MnSc2Ge2 (C2/m)
functional: r²SCAN
partial DOS of Sc 3d states at EF per eV and Sc atom: 0.47
partial DOS of Mn 3d states at EF per eV and Mn atom: 0.27
partial DOS of Ge 4s states at EF per eV and Ge atom: 0.008
partial DOS of Ge 4p states at EF per eV and Ge atom: 0.090

MnCu2PbCl6 (R-3)
functional: r2SCAN+U
energy separation to the next valence band of the same spin: 0.00 eV

AlPd6Ba2P (R-3m)
functional: r²SCAN
EFG tensor eigenvalue Vzz for Ba: -4.35 ×10²¹ V/m²
Ba quadrupolar asymmetry parameter ηQ: 0.00
magnitude of the Ba quadrupole coupling constant: 24.8 MHz
highest zero-field quadrupole resonance frequency of the Ba nuclei: 12.4 MHz
EFG tensor eigenvalue Vzz for Al: -5.67 ×10²¹ V/m²
Al quadrupolar asymmetry parameter ηQ: 0.00

Y8SiTe3Se3 (R-3m)
functional: r2SCAN+rVV10
mean atomic volume: 27.5 Å^3/atom

AlAg2Pd2 (I4/mmm)
functional: r²SCAN
minimum Pd–Al interatomic distance: 2.57 Å
minimum Pd–Ag interatomic distance: 2.88 Å

FeMnLaSrO6 (Cm)
functional: HSE06
computed minimum vertical gap between the valence and conduction bands: 3.15 eV

Rh9YLa2 (R-3m)
functional: r²SCAN
mean atomic volume: 17.8 Å^3/atom

PdMg3 (Pmmn)
functional: r²SCAN
formation energy from the elements: -0.37 eV atom⁻¹

Zr4CoAu (P4/mcc)
functional: r²SCAN
mean atoms-in-molecules (AIM) basin volume for Zr: 18.6 Å^3
mean atoms-in-molecules (AIM) basin volume for Co: 19.7 Å^3
mean atoms-in-molecules (AIM) basin volume for Au: 24.7 Å^3

La10Si3Sb3 (P-62m)
functional: r²SCAN
mean atomic volume: 31.8 Å^3/atom

Tl2MnSnCl6 (R-3)
functional: r2SCAN+U+rVV10
absolute local spin moment on Mn including SOC: 4.46 μ_B

Zn8Mg3Sc (R3m)
functional: r²SCAN
partial DOS of Sc 3d states at EF per eV and Sc atom: 1.21
partial DOS of Zn 3d states at EF per eV and Zn atom: 0.009